Simulation summary

CuNiPt2O6 (Cmmm) / r2SCAN+U / mean Bader charge (Cu) 1.25 e / mean Bader charge (Ni) 1.09 e / mean Bader charge (Pt) 1.64 e / mean Bader charge (O) -0.94 e
LiNpCl5 (C2/c) / r2SCAN+rVV10 shifted to the HSE06 gap / refractive index at long wavelengths 1.74 / electronic permittivity 3.02 / refractive index at 589 nm 1.78 / birefringence at long wavelengths 0.047 / birefringence at 589 nm 0.048 / Abbe number 27
Rh4Zn3Sn (R-3m, No. 166) / r2SCAN / electrons per atom (filled shells, Sn 5p) 2.8 / band centre from the Fermi level (filled shells, Sn 5p) -4.34 eV
C10H6CuN4NiS4 (P4_2/mmc, No. 131) / r2SCAN+rVV10 / bulk over shear modulus 3.58 / longitudinal sound speed 4.42 km/s / transverse sound speed 1.99 km/s / mean sound speed 2.25 km/s / Debye temperature 276 K / minimum lattice thermal conductivity 0.80 W/(m K)
Na3Y2MnO6 (C2/m, No. 12) / r2SCAN+U / volume 12.7 Å³/atom
La2Cu3Si3 (Amm2) / r2SCAN / elastic constant (C44) 67.8 GPa / elastic constant (C55) 68.6 GPa / elastic constant (C66) 59.0 GPa
SrAgBi (P6_3/mmc, No. 194) / r2SCAN+rVV10 / states at the Fermi level per eV per atom of its element (Sr 4d) 0.008 / states at the Fermi level per eV per atom of its element (Ag 4d) 0.002 / states at the Fermi level per eV per atom of its element (Bi 6s) 0.001 / states at the Fermi level per eV per atom of its element (Bi 6p) 0.013
Y4ScRh5 (P4/mmm, No. 123) / r2SCAN / formation energy -0.90 eV/atom
MgV(CO3)2 (R-3, No. 148) / r2SCAN+U / hole mass (in the ab plane) 36 m_e
Mn2S3 (R-3, No. 148) / r2SCAN (remark: metallic, and in good metals electrons carry most of the heat) / bulk over shear modulus 1.69 / longitudinal sound speed 4.92 km/s / transverse sound speed 2.83 km/s / mean sound speed 3.14 km/s / Debye temperature 354 K / minimum lattice thermal conductivity 0.84 W/(m K)
CaAcPuO6 (P-31c, No. 163) / r2SCAN+U / net magnetic moment 0.00 μB/atom
V2FeRu3 (P4/mmm) / r2SCAN / volume 13.3 Å³/atom
Ca5Si7 (P-62m, No. 189) / r2SCAN / nearest neighbours (Si–Si) 2.38 Å / nearest neighbours (Ca–Si) 2.91 Å
Mg2Ir2Ga (P4/mbm, No. 127) / r2SCAN / volume 16.8 Å³/atom
LiBaBO3 (P2_1/c, No. 14) / r2SCAN shifted to the HSE06 gap / onset of direct absorption at 1 per μm 6.92 eV / calculated onset above band gap 0.77 eV / onset of direct absorption at 10 per μm 7.52 eV / direct absorption at 589 nm 0.00 per μm / efficiency of an ideal solar cell 0.5 μm thick by direct absorption 0.0 %
MgZnV4O10 (Amm2) / r2SCAN+U / gap slope with pressure -5.4 meV/GPa / calculated gap slope with log volume 0.60 eV / calculated least direct gap slope with log volume 0.56 eV / log moment slope with log volume 0.24 / hydrostatic bulk modulus 111 GPa